Crystal; Space group; System; Method; Remark; Equilibrium activation energy of diffusion by Rh vacancies, from its most stable site (Rh-rich) [eV]; Equilibrium activation energy of diffusion by Rh vacancies, from its most stable site (Si-rich) [eV]
RhSi; Pnma; Cr solute, rich limits set by the pure elements or spontaneous vacancies, ignoring other compounds; PBEsol on r²SCAN geometries; "the same calculation in r2SCAN missed its lab check; this route is in doubt"; 5.85; 3.90